Formula & Symmetry & System & Functional & Result \\
\hline
SnSi$_{2}$CGe$_{2}$ & Imm2 & -1% (001) biaxial strain & DFT (PBEsol) & lattice constant a 3.577 Å; b-axis lattice constant 3.799 Å; unit-cell edge length c 16.59 Å; mass density 4.891 g/cm^3; mean nearest-neighbour distance 2.216 Å; shortest C–neighbor distance in the first coordination shell 2.017 Å \\
Sr$_{3}$FeNb$_{2}$O$_{9}$ & P$\bar{3}$m1 & - & PBE+U & lattice constant a 5.730 Å; unit-cell edge length c 7.032 Å \\